We ran PBE on the point defect C_N (next to 4 In and 2 Y) in cubic YIn3N4 (Pm-3m, no. 221) (1 out of 16) and found that its substitutional energy is 3.06 eV. We ran PBEsol on the point defect Ti_Nb in sulvanite-type copper niobium sulfide (1 out of 4) and found that its substitutional energy is -0.24 eV. When the point defect As_Sn in zincblende Sn0.5Si0.5 (1 out of 16) is calculated with LDA (remark: doubtful: it includes the strain energy of another functional's geometry), the substitutional energy is 0.61 eV. We ran r²SCAN on the point defect Ta_Ti in cubic Ba2TiRuO6 (Fm-3m, no. 225) (1 out of 4) and found that its substitutional energy is -0.14 eV. When the point defect Si_Ga in trigonal BaGa2H2 (P-3m1, no. 164) (1 out of 12) is calculated with PET-OMat-S (machine-learned potential), the substitutional energy is 0.28 eV. We ran MACE-MPA-0 (machine-learned potential) on As substituting for S in Sn5S2Se3 (C2/m) (1 in 6) and found that its substitutional energy is 0.83 eV. When Bi substituting for Se in ZnSe (I-4m2) (under -1% of biaxial strain in the (001) plane, 1 in 16) is calculated with PBE, the substitutional energy is 2.99 eV. When the point defect Ti_La (site 2 of 2) in cubic lanthana (1 out of 16) is calculated with LDA (remark: doubtful: it includes the strain energy of another functional's geometry), the substitutional energy is 2.65 eV.